Q: What does HSE06 give for the (100) Co$_3$Ta surface (I4/mmm) (film thickness 5.4 Å)?
A: The density of states within about 0.2 eV of the Fermi level is 0.302 states/eV per atom, the spin polarisation near the Fermi level is -28.84 % and the largest spin moment on one atom is 2.054 μB.